{"formula": "Al2SiO5 glass", "case": "reaction Si-O + H2 → Si-H + H-O of one molecule with one Si-O bond, at one 1.61 Å bond picked for a low product, with the attacked Si bonded to 4 O, and the leaving O to 1 Si and 1 Al at an angle of 113° to the bond, with the molecule beside it, before it reacts", "xc": "r2SCAN+rVV10", "remark": "a learned potential made the glass; other bonds change too", "separation between the Si under attack and the departing O [Å]": 1.61, "separation between the Si under attack and the incoming molecule's attacking H [Å]": 3.87, "H(attacking)–H(transferred) distance [Å]": 0.76, "leaving O–transferred H separation [Å]": 2.28}
{"formula": "amorphous SiO2 (OH/Si = 1/6, modeled as Si36O75H6)", "case": "reaction Si-O + H2S → Si-SH + H-O of one molecule with one Si-O bond, at one 1.61 Å bond picked as typical, with the attacked Si bonded to 4 O, and the leaving O to 2 Si at an angle of 150° to the bond, with the molecule beside it, before it reacts", "xc": "r2SCAN+rVV10", "remark": "the glass is a bond-switching model", "separation between the Si under attack and the departing O [Å]": 1.62, "distance from the molecule-derived S to the attacked Si site [Å]": 4.71, "distance between the S of the molecule and the transferred H [Å]": 1.34, "leaving O–transferred H separation [Å]": 3.58}
{"formula": "densified non-crystalline SiO2", "case": "reaction Si-O + NH3 → Si-NH2 + H-O of one molecule with one Si-O bond, at one 1.64 Å bond picked for a low transition state, with the attacked Si bonded to 4 O, and the leaving O to 2 Si at an angle of 122° to the bond, in the product", "xc": "r2SCAN+rVV10", "remark": "the glass is a bond-switching model", "separation between the Si under attack and the departing O [Å]": 3.33, "distance from the molecule-derived N to the attacked Si site [Å]": 1.72, "distance between the N of the molecule and the transferred H [Å]": 1.60, "leaving O–transferred H separation [Å]": 1.00}